A neutral Ta antisite on the Zn site (14-fold site) in Zn5Ta4 in I4/mmm (27-site supercell) was studied in DFT (PBE), where its density of states within about 0.4 eV of the Fermi level equals 0.535 states/eV per atom.
A sheet of InGaS2 in R3m (4 layers) was studied in HSE06@PBE (remark: doubtful), where its ionization energy equals 6.73 eV.